Computed values

| Compound | Symmetry | Case | Method | Remark | Result |
|---|---|---|---|---|---|
| dissociation of adsorbed Al(CH3)2BrCl into Al(CH3)2Cl* and Br* on Al-terminated Al3Ta(110) | - | - | harmonic transition-state theory on RPBE//rev-vdW-DF2 | - | log10 k_f(200 °C) in s⁻¹ 6.5; log10 k_f(300 °C) in s⁻¹ 7.6; log10 k_f(400 °C) in s⁻¹ 8.4; log10 of the site-normalized backward rate constant in s⁻¹ at unit coverages, 300 °C 7.3 |
| bare Ru(0001) slab | - | H2O adsorbed on a full inhibitor layer of butanal (bound by butanal → C4H7O* + ½ H2; 3.8 per nm²), simulation cell cross-section 1.57 nm² | r2SCAN+rVV10 | includes a rearrangement of the surface | shortest adsorbate–surface O–Ru distance (O of the adsorbate, Ru of the surface) 2.22 Å; shortest adsorbate–surface H–O distance (H of the adsorbate, O of the surface) 1.65 Å; maximum fractional increase in the molecule's O-H bond length upon adsorption 3 %; Q_Bader(adsorbate) 0.05 e |
| amorphous HfO2 with 6.7 OH per nm² | - | reaction C3H9OSi* + H* → C3H10OSi at a full inhibitor layer of chlorotrimethylsilane (bound by SiMe3Cl + H* → SiC3H9* + HCl; 2.5 per nm²), 1.19 nm² cell | HSE06-D3(BJ)//r2SCAN+rVV10 | r2SCAN+rVV10 missed its lab check on layers' densities and losses; one patch of a glass that a learned potential made | barrier height 0.80 eV; reaction energy to the adsorbed products 0.78 eV; reaction energy including product desorption 2.31 eV; energy of desorption of the volatile product 1.53 eV |
| YIr4B4 | P42/n | r2SCAN structure | DFT-PBEsol | - | average Fermi velocity 3.47 ×10⁵ m/s |
| bare TiN(100) surface | - | reaction Ru(EtCp)2 → C14H17Ru* + H* (by C-H scission, on the surface's metal atoms; Ru(EtCp)2 = bis(ethylcyclopentadienyl)ruthenium) at a full inhibitor layer of trimethoxy(propyl)silane (bound by Si(nPr)(OMe)3 → SiC5H13O2* + CH3O*; 1.7 per nm²), less one molecule per cell,, 1.78 nm² periodic slab, gas held at 10 Pa | transition-state theory on rev-vdW-DF2//r2SCAN+rVV10 | not checked against measurements; a higher saddle may lie on the way; from a constrained structure, not a true saddle; its electronic state is in doubt; other bonds change too; with estimated vibrations | Arrhenius activation energy at 250 °C, relative to the adsorbed state 1.04 eV; log10 k_fwd (k_fwd in s⁻¹, adsorbed reactant) at 250 °C 3.5; log10 of the probability of reaction per gas-surface collision at 250 °C -7.9 |
| zinc-blende BP | F-43m | interstitial Cu, charge +1 | PBEsol (partly with r2SCAN force constants) + T-matrix | not checked against measurements | resonance frequency for phonon scattering 3.8 THz |
| self-supporting (001)-cut sheet of tetragonal anatase (I41/amd) TiO2 made up of 10 layers of cations | - | without adsorbed species | one-shot HSE06 on r2SCAN+rVV10 orbitals and geometries | not checked against measurements; the k-mesh can miss a band edge | average ionization potential of the two surfaces 7.50 eV |
| surface reaction AlBr2I* → AlBr2* + I* on the Al-terminated γ-TiAl(110) surface | - | - | optB88-vdW//rev-vdW-DF2 | the same calculation in rev-vdW-DF2 missed its lab check; the saddle is mainly another motion than the bond's breaking | activation energy from the adsorbed reactant 0.06 eV; E_TS − E(gas-phase reactant) -2.10 eV |
| gas-phase negative ion formation via e⁻ + IrH(CO)3 → Ir(CO)3⁻ + H | - | - | B2GP-PLYP-D3(BJ)//ωB97X-D3(BJ) | not checked against measurements | thermochemical threshold at 0 K 0.52 eV |
| β-Ga2O3 | C2/m, no. 12 | H–Ge defect pair (H_i–Ge_Ga), most stable geometry for each charge state | DFT-HSE06 | the pair may not be bound; not checked against measurements | hydrostatic strain-induced shift in formation energy for charge state q = +2 at ΔV/V = -1.5%, with E_F at the valence band maximum 36 meV; hydrostatic strain-induced shift in formation energy for charge state q = +2 at ΔV/V = +1.5%, with E_F at the valence band maximum -38 meV; change in defect formation energy at -2% biaxial strain in the (001) plane for charge state +2, with the Fermi level at the VBM 105 meV; change in defect formation energy at +2% biaxial strain in the (001) plane for charge state +2, with the Fermi level at the VBM 104 meV; formation energy relative to the unstrained crystal at -1% strain under [100] uniaxial stress, charge +2, Fermi energy at the valence band edge 18 meV; formation energy relative to the unstrained crystal at +1% strain under [100] uniaxial stress, charge +2, Fermi energy at the valence band edge -15 meV |
| gas-phase ion-pair formation e⁻ + RhCp(thf) → Rh(thf)⁺ + Cp⁻ + e⁻ | - | thf: tetrahydrofuran | ωB97M-V//ωB97X-D3(BJ) | not checked against measurements | thermochemical threshold at 0 K 7.38 eV |
| gas-phase dissociation AlMe(NEt2)⁻ → Al(NEt2) + CH3⁻ | - | - | ωB97M-V//ωB97X-D3(BJ) | not checked against measurements | dissociation energy D_0 2.60 eV |
| reaction Si2H6* → 2 SiH3* on Si-terminated C54-TiSi2(111) precovered with 3.7 N(CH3)2 per nm² | - | cell cross-section 1.36 nm^2 | harmonic transition-state theory on RPBE//rev-vdW-DF2 | an adsorbed state may be short-lived; it may split as it lands; the layer rearranges into a higher form than its reference, and a lower one may exist; the reactant is unbound in this method, so this means little | log10 k_f(200 °C) in s⁻¹ -6.6; log10 k_f(300 °C) in s⁻¹ -3.6; log10 k_f(400 °C) in s⁻¹ -1.5 |
| InGaZnO4 (amorphous) | - | O atom (bonded to 1 In and 2 Ga at 1.87 to 2.29 Å), quenched, defect-free, sample ID 4 | LAK on r2SCAN geometries | such values missed their lab check; a learned potential made the glass | ¹⁷O quadrupole coupling constant (C_Q) 4.55 MHz |
| Si-rich hydrogenated amorphous silicon nitride (a-SiN:H, 13 at.% H, Si52N56H16 supercell) | - | reaction Si-N + H2 → Si-H + H-N of one molecule with one Si-N bond, at one 1.79 Å bond picked as typical, with the attacked Si bonded to 1 H, 2 N and 1 Si, and the leaving N to 3 Si at angles of 108° and 115° to the bond, at the transition state | r2SCAN+rVV10 | the glass is a bond-switching model; other bonds change too | net charge on the attacked Si by Bader partitioning 2.12 e; Bader effective charge of the departing N atom -2.10 e; Bader charge on the attacking H atom of the molecule -0.49 e; Bader charge q(H) of the transferred atom 0.31 e |
| Ti-doped monoclinic Hf0.5Zr0.5O2 (P21/c) with 6.25% of cation sites substituted | - | in-plane cell vectors of the polar phase's (001) plane scaled by +3% biaxial strain, own orientation of lowest energy, one special quasi-random Hf15Zr15Ti2O64 cell | r2SCAN+rVV10 | - | density (ρ) 7.672 g/cm³; effective infrared-active mode frequency 332 1/cm |
| H/Ge(100)-(2×1) at 1 ML coverage (one H on each dimerized Ge) | - | band of the C-H stretch of CH3 bonded to N (the lower in wavenumber of 2 such; 2 modes per cell) at the reacting site after the step Ge-H* + SiMe3(NMe2) → Ge-NMe2* + SiHMe3, supercell cross-section 1.3 nm² | DFT-PBEsol | not checked against measurements; the product may have lower forms; rough, from few k-points | per-cell infrared absorption intensity summed over x and y in the surface plane 310 km/mol |
| hydroxylated bixbyite-type In2O3(111) (3.4 bridging OH nm⁻²) | - | band of the symmetric C-H stretch of CH3 bonded to Si (3 modes per cell) at the reacting site after the step O-H* + SiMe3(NMe2) → O-SiMe3* + HNMe2, supercell cross-section 1.8 nm² | DFT-PBEsol | such values missed their lab check in r2SCAN+rVV10; the product may have lower forms | harmonic band position averaged over modes with intensities as weights 2926 1/cm |
| C | Fd-3m, no. 227 | substitutional Nb, charge state +1 | DFT-r2SCAN | such values missed their lab check | mean initial-state C 1s binding energy shift of 3 atoms at 1.8 Å from the defect centre, relative to the pristine crystal -0.14 eV; defect-induced change in the 1s binding energy of one carbon atom 2.1 Å from the center of the defect (initial-state model, relative to the perfect crystal) -0.61 eV; mean initial-state C 1s binding energy shift of 3 atoms at 2.2 Å from the defect centre, relative to the pristine crystal 1.69 eV; mean initial-state C 1s binding energy shift of 3 atoms at 2.5 Å from the defect centre, relative to the pristine crystal 1.57 eV; mean initial-state C 1s binding energy shift of 5 atoms at 2.7 Å from the defect centre, relative to the pristine crystal 0.85 eV; mean initial-state C 1s binding energy shift of 2 atoms at 3.6 Å from the defect centre, relative to the pristine crystal 1.00 eV |
| MnP-type NiSi(010) with one Ti adatom per surface cell | - | 114 Å² surface supercell | PBEsol + Boltzmann transport | the same calculation in r2SCAN missed its lab check on pure metals | 1 − p, with p the Fuchs specularity parameter (0 for specular reflection) 0.766; (ρ_film − ρ_0)·t/2 for a thick film with two identical surfaces, averaged over current directions 16.65 μΩ cm nm; one surface's contribution to (ρ − ρ_0)d in a thick film with current along [100] 12.74 μΩ cm nm; one surface's contribution to (ρ − ρ_0)d in a thick film with current along [001] 20.55 μΩ cm nm; σ_d (diffuse scattering, per defect) 42.4 Å²; Δ(ρd) at 1 defect/nm², relative to the clean surface 9.21 μΩ cm nm |
| aqueous conversion of [Ag(C2H4NO2)(H2O)3] (distorted seesaw, singlet, ligand bound by 1 amine N) to [Ag(C2H4NO2)(H2O)2] (T-shaped, singlet, ligand bound by 1 amine N) | - | balanced by liquid water; ligand, in any protonation state: glycinate | PBE0-D3(BJ)/SMD//B3LYP-D4 with no outer waters | not checked against measurements | Gibbs energy change under standard-state conditions at 25 °C -1.8 kJ mol⁻¹ |
| KRh2P2 (potassium rhodium phosphide) | I4/mmm, no. 139 | r2SCAN-optimized geometry | DFT-HSE06 | - | ρλ along the a axis at constant λ 17.3 ×10⁻¹⁶ Ω m²; product of bulk resistivity and electron mean free path for current along c, with constant mean free path 306 ×10⁻¹⁶ Ω m²; resistivity-mean free path product ρλ in the constant-λ approximation (from the orientationally averaged conductivity) 25.2 ×10⁻¹⁶ Ω m² |
| HfCoAs (hafnium cobalt arsenide) | Pnma, no. 62 | after r2SCAN structural relaxation, unit cell with b < a < c | LAK | its Fermi surface is small, so slight doping could change this greatly | ρλ along the a axis at constant λ 268 ×10⁻¹⁶ Ω m²; ρ₀λ product along b (constant mean free path approximation) 126 ×10⁻¹⁶ Ω m²; product of bulk resistivity and electron mean free path for current along c, with constant mean free path 208 ×10⁻¹⁶ Ω m²; resistivity-mean free path product ρλ in the constant-λ approximation (from the orientationally averaged conductivity) 182 ×10⁻¹⁶ Ω m² |
| Si(001)-(2×1) with H on the surrounding sites and one subsurface Ge atom right under the reaction site | - | reaction Si2H6(g) → SiH3* + SiH3* (dissociative adsorption) at the two atoms of one dimer (bare Si and bare Si), periodic surface cell, 2.36 nm² | ωB97M-V//r2SCAN+rVV10 | not checked against measurements | E_ads of the unreacted molecule (negative = bound) -0.58 eV; E(product) − E(separated reactants) -2.80 eV |
| scission of the Si-N bond of SiF3-NHSiH3 (a Si3N4 model cluster) by HF2⁻ in aqueous solution | - | 1 M etchant, 3 more waters treated explicitly, associative channel | ωB97M-V/SMD//B3LYP-D4 | this method missed its lab check; in ωB97M-V/SMD it lies below a neighboring minimum, so is no barrier from that side | Gibbs free energy change from the isolated reactants to the second transition state (hydrogen transfer) at 25 °C -13.2 kJ mol⁻¹ |
| gallium zinc oxide (amorphous, 5 Ga per 1 Zn) | - | Ga atom (neighbours O at 1.87, 1.87, 1.94 and 1.95 Å; H at 1.68 Å; nearest metal Ga at 2.83 Å; 1.68 Å from the defect) at an O vacancy holding two H (charge 0; as two H on metals; the missing O was bonded to 2 Ga and 2 Zn; nearest metals Zn at 1.8 Å, Ga at 2.0 Å, Ga at 2.1 Å, Zn at 2.3 Å and Ga at 3.3 Å) | DFT-r2SCAN | not checked against measurements; a learned potential made the glass; with the core hole its sign may differ | initial-state Ga 1s binding energy relative to the average for gallium in the defect-free film 0.00 eV; initial-state ΔBE(Ga 1s) vs. the same atom without the defect 0.02 eV |
| bare GaN(10-10) surface | - | B atom (in BCl2; bonded to 2 Cl, and to N of the surface) of reacted BCl3 (split into BCl2 (on N) and Cl (on Ga)), θ = 1.01 nm⁻² | HSE06 ΔSCF on r2SCAN+rVV10 geometries | its lab check passed, but had no case like this; other products may be lower; less sure, as electrons probably drifted into a level that the hole pulls down | boron 1s ionisation energy referred to the adsorbate-free surface's vacuum level after calibration against a single measured line 197.68 eV |
| rearranged bare (0001) surface of β-Si3N4 after fluorine replaces 5.3 nitrogen atoms per square nanometer in a ratio of 3 F to one N | - | 1.50 nm^2 surface supercell | HSE06//r2SCAN+rVV10 | a rebuilt layer, which a real surface needn't reach | ΔV_vac relative to the unmodified surface, referenced to the bulk-like potential in the slab interior 1.47 eV |
| a single W adatom on Si(110), with one H on each top Si atom | - | including any reaction with the surface | r2SCAN+rVV10 | this method missed its lab check; it reacts with the surface, and a lower structure may well be missing | energy released on adsorbing a free atom from vacuum (positive if exothermic) 4.82 eV |
| bare Cu(111) | - | tetrakis(dimethylamido)hafnium adsorbed on a full inhibitor layer of hexafluoroacetylacetone (enol) (bound by Hhfac → C5HO2F6* + ½ H2; 2.7 per nm²), less one molecule per cell,, 1.48 nm² cell | optB88-vdW//r2SCAN+rVV10 | not checked against measurements; the inhibitors move aside, over an unknown barrier | E_ads of the molecule (negative = bound) -1.31 eV |
| gaseous Sn(dmamp)2 | - | name: bis(1-dimethylamino-2-methyl-2-propoxo)tin | PBE0-D3(BJ)//ωB97X-D3(BJ) | not checked against measurements | vertical ionization energy 6.92 eV; adiabatic ionisation energy 6.53 eV |
| ReO2 + OH dissociation channel of the isolated ReO2(OH) molecule | - | - | CCSD(T)//ωB97X-D3(BJ) | not checked against measurements; some of this molecule's thresholds have a large triples correction | bond dissociation energy at 0 K 5.22 eV |